First-principles data

r2SCAN meta-GGA predicts that a (112̄0)-oriented surface of HfN₄Nb₂W (P6̄m2) (7.4 Å thick film) has a DOS within ~0.2 eV of E_F of 0.382 states/eV per atom. OFR2 predicts that ScTe₄Tl₂Y (P2/m) has a theoretical largest spacing between adjacent energy levels near the Fermi level of 0.449 eV and a theoretical HOMO-LUMO energy gap ΔE_HL of 0.449 eV. DFT (PBEsol) gives NbV2W3Mo6 (Cmmm) an elastic Debye temperature θ_D of 420.5 K. DFT (PBEsol) predicts that a (110)-oriented surface of GaRhRuZr (F4̄3m) (4.4 Å thick film) has a DOS within ~0.2 eV of E_F of 0.664 states/eV per atom.